Calculations on Sr2CuO4 [I4/mmm] with r²SCAN yield a hyperbolic bandwidth of 0.88 eV and an average interband contribution to Im(ε) in the 800–2500 nm range of 6.3.
With r²SCAN, we obtain for Mg4Ag5Sn [No. 123] a hyperbolic bandwidth of 0.00 eV and an average interband contribution to Im(ε) in the 800–2500 nm range of 50.
With r²SCAN, we obtain for Y3Au2Ga3 [Cmcm] a hyperbolic bandwidth of 0.00 eV and an average interband contribution to Im(ε) in the 800–2500 nm range of 37.
Calculations on NbVCAs [No. 186] with r²SCAN yield a hyperbolic bandwidth of 0.00 eV and an average interband contribution to Im(ε) in the 800–2500 nm range of 38.
Calculations on CuAu2Sn4 [No. 12] with r²SCAN yield a hyperbolic bandwidth of 0.00 eV and an average interband contribution to Im(ε) in the 800–2500 nm range of 59.
With r²SCAN, we obtain for AgAu8Ga6 [No. 148] a hyperbolic bandwidth of 0.00 eV and an average interband contribution to Im(ε) in the 800–2500 nm range of 47.
With r²SCAN, we obtain for SrAg9Zn2 [No. 141] a hyperbolic bandwidth of 0.00 eV and an average interband contribution to Im(ε) in the 800–2500 nm range of 55.
With r²SCAN, we obtain for LaMg12 [I4/mmm] a hyperbolic bandwidth of 0.00 eV and an average interband contribution to Im(ε) in the 800–2500 nm range of 63.
With r²SCAN, we obtain for BaPd2GaAl2 [Cmcm] a hyperbolic bandwidth of 0.00 eV and an average interband contribution to Im(ε) in the 800–2500 nm range of 34.
With r²SCAN, we obtain for Zr2PdCu2 [No. 127] a hyperbolic bandwidth of 0.00 eV and an average interband contribution to Im(ε) in the 800–2500 nm range of 30.
Calculations on AuZn5 [No. 8] with r²SCAN yield a hyperbolic bandwidth of 0.00 eV and an average interband contribution to Im(ε) in the 800–2500 nm range of 39.
Calculations on Ca2Ag4Zn3Ga [No. 115] with r²SCAN yield a hyperbolic bandwidth of 0.00 eV and an average interband contribution to Im(ε) in the 800–2500 nm range of 43.
With r²SCAN, we obtain for YCu2Zn2 [No. 129] a hyperbolic bandwidth of 0.00 eV and an average interband contribution to Im(ε) in the 800–2500 nm range of 37.
With r²SCAN, we obtain for La2NiPdGe2 [No. 187] a hyperbolic bandwidth of 0.00 eV and an average interband contribution to Im(ε) in the 800–2500 nm range of 34.
Calculations on Sc3Ag4Al2 [C2/m] with r²SCAN yield a hyperbolic bandwidth of 0.00 eV and an average interband contribution to Im(ε) in the 800–2500 nm range of 37.
Calculations on Ca2PtIn [Amm2] with r²SCAN yield a hyperbolic bandwidth of 0.00 eV and an average interband contribution to Im(ε) in the 800–2500 nm range of 31.
With r²SCAN, we obtain for La2MoN3 [No. 71] a hyperbolic bandwidth of 0.36 eV and an average interband contribution to Im(ε) in the 800–2500 nm range of 6.6.
With r²SCAN, we obtain for Ti5Nb5As6 [No. 38] a hyperbolic bandwidth of 0.00 eV and an average interband contribution to Im(ε) in the 800–2500 nm range of 50.
Calculations on Ti3Ni12Sn [P4/mmm] with r²SCAN yield a hyperbolic bandwidth of 0.00 eV and an average interband contribution to Im(ε) in the 800–2500 nm range of 45.
Calculations on Sr2Pd4InSn3 [P-4m2] with r²SCAN yield a hyperbolic bandwidth of 0.00 eV and an average interband contribution to Im(ε) in the 800–2500 nm range of 34.
With r²SCAN, we obtain for Mg6IrPt2 [No. 164] a hyperbolic bandwidth of 0.00 eV and an average interband contribution to Im(ε) in the 800–2500 nm range of 41.
Calculations on Sc4PS2 [No. 63] with r²SCAN yield a hyperbolic bandwidth of 0.00 eV and an average interband contribution to Im(ε) in the 800–2500 nm range of 31.
Calculations on RbTh2Se6 [No. 71] with r2SCAN+rVV10 yield a hyperbolic bandwidth of 1.53 eV and an average interband contribution to Im(ε) in the 800–2500 nm range of 0.03.
Calculations on ZrTaB4 [No. 191] with r²SCAN yield a hyperbolic bandwidth of 0.00 eV and an average interband contribution to Im(ε) in the 800–2500 nm range of 26.